Calculations on the (010) surface plane of copper zinc gallium selenide CuZnGaSe3 [Cm] (4.0-Å-thick slab) with LDA yield an electron affinity of 3.67 eV. Calculations on the (101) surface of Zn2SiO4 [I-42m] (12.1 Å film) with HSE12 yield an electron affinity of 3.43 eV. As measured, FeAl3 (C2/m) has a formation enthalpy of -112 kJ/mol. With HSE06, we obtain for FeAl3 [P42/mnm] (remark: doubtful: it includes the strain energy of another functional's geometry) a ΔH_f of -0.07 eV atom⁻¹. Calculations on the magnesium manganese copper sulfide MgMnCu2S4 [I-42m] with r2SCAN yield an average DOS within approximately ±0.4 eV of the Fermi level of 0.431 states/eV per atom, a spin polarization P close to the Fermi level of 75.10 % and a maximum spin magnetic moment on a single atom of 3.757 μ_B. With PBEsol, we obtain for Cr incorporated on the Nb sublattice in intermetallic Nb3In [Pm-3n] (site fraction 1/24) an average DOS within approximately ±0.4 eV of the Fermi level of 1.244 states/eV per atom, a spin polarization P close to the Fermi level of -3.56 % and a maximum spin magnetic moment on a single atom of 2.319 μ_B. Calculations on BaPt2P [Fddd] with OFR2 yield a V/N of 25.8 Å^3/atom. Calculations on C incorporated on the Ge sublattice (site 3 of 3) in Ge5 Sn1 Te6 [Pm] (site fraction 1/10) with r2SCAN yield a lattice constant a of 4.457 angstrom, a cell length b of 12.54 angstrom, a c of 6.132 angstrom, a ⟨d_NN⟩ (dopant site, 6-fold coordination) of 2.982 angstrom and a relative change in volume per atom of -2.333 %. With SCAN+rVV10, we obtain for At2 C1 In2 [P-3m1] an average DOS within approximately ±0.4 eV of the Fermi level of 0.330 states/eV per atom.